formula & system & theory & remark & result \\
\hline
(bis(trimethylsilyl)amido)diethylindium adsorbed on hydroxylated α-Al2O3(0001), with 15.3 bridging OH per nm² & coverage 0.73 per nm², intact & r²SCAN+rVV10 & not checked against measurements & adsorption energy (negative if bound) -1.57 eV \\
an isolated pair of neutral C and V atoms & lowest electronic state found, relative to the separate atoms & scalar-relativistic r²SCAN & not checked against measurements & interatomic potential at 0.35 Å 857.1 eV; interatomic potential at 0.4 Å 617.3 eV; interatomic potential at 0.45 Å 457.5 eV; interatomic potential at 0.5 Å 342.6 eV \\
the reaction PH* → H* + P* on Si-terminated IrSi(011) (axes b < a < c) & - & optB88-vdW//rev-vdW-DF2 & the same calculation in rev-vdW-DF2 missed its lab check & transition-state energy relative to the adsorbed reactant 0.30 eV \\
an O vacancy near the interface of amorphous Al2O3 on amorphous In3GaZn2O8 & 0.4 Å into the amorphous In3GaZn2O8 from interface 1 & HISS & one site in one model; one charge is only metastable; a lower structure may be missing; the same calculation in HSE06 missed its lab check & thermodynamic transition level ε(+2/+1) relative to the valence band maximum of amorphous In$_{3}$GaZn$_{2}$O$_{8}$ 4.64 eV \\